DFT results

When BaBi2Nb2O9 in #42 is calculated with hybrid DFT (HSE06), the density is 7.26 g/cm³ and the energy above competing phases is 2 meV/atom.